When a neutral native Zn interstitial in Ba$_2$ZnO$_3$ [C2/c] (24-atom supercell) is calculated with PBEsol, the largest shift of a host atom is 0.496 Å.

We ran r2SCAN on Si replacing Ga in ordered Ga$_{0.5}$Al$_{0.5}$P [P$\bar{4}$m2] (1 in every 8 substituted) and found that its lattice constant a is 3.836 Å, its lattice constant c is 5.483 Å, its mean distance from the doped site to its 4 nearest neighbours is 2.283 Å and its change in volume per atom is -0.934 %.

We ran HSE06 on a sheet of HfPt3S3Te2Se3 (remark: doubtful) and found that its electron affinity is 4.48 eV.

We ran LDA on ordered ZnTe$_{0.75}$Se$_{0.25}$ [Amm2] and found that its volume is 25.5 Å³/atom.

We ran PBE on KNaTaAsO$_6$ [F$\bar{4}$3m] and found that its electron effective mass is 0.36 m_e.

When a neutral Ge-on-Pd antisite (site 1 of 2) in PdNiGeSi [Pm] (32-site supercell, all Δμ = 0 relative to the elemental phases) is calculated with PBEsol, the formation energy is 2.76 eV.

When the (110) surface of TaMo2SbN2 [P4mm] (4.4 Å film) is calculated with PBEsol, the mean distance to the nearest neighbour is 2.044 Å, the distance between the film's outermost nuclei is 4.717 Å and the shortest distance between two atoms is 1.830 Å.

We ran PET-MAD-S 1.6+D3(BJ) (machine-learned potential) on Cs$_2$TiBrCl$_5$ [I4mm] and found that its bulk modulus is 15 GPa.

When a neutral vacancy on the Al sublattice in BaAlGe [P$\bar{6}$m2] (24-atom supercell) is calculated with r2SCAN, the density of states within about 0.4 eV of the Fermi level is 0.491 states/eV per atom.

When Hf$_8$C$_5$ [R$\bar{3}$m] is calculated with r2SCAN, the lattice constant a is 6.553 Å and the lattice constant c is 15.98 Å.

When Co substituting for Li in LiBaF3 [Pm-3m] (1 in 8) is calculated with PBEsol, the net spin moment of the cell is 2 μB and the largest spin moment on one atom is 1.905 μB.

We ran optB86b-vdW on Mg replacing Sc in ScB$_3$O$_6$ [C2] (1 in every 4 substituted) and found that its calculated widest gap near the Fermi level is 4.509 eV and its calculated gap between filled and empty levels is 0.000 eV.